- Sn2(BO3)Br (P321), gap: HSE06, wavelength: 589, thickness: 500: an independent-particle absorption spectrum (r²SCAN+rVV10, shifted to HSE06's gap) constringence 13.0
- Cd(HCO2)(OH) (Pmn2_1), gap: HSE06, wavelength: 589, thickness: 500: an independent-particle absorption spectrum (r²SCAN, shifted to HSE06's gap) constringence 43.9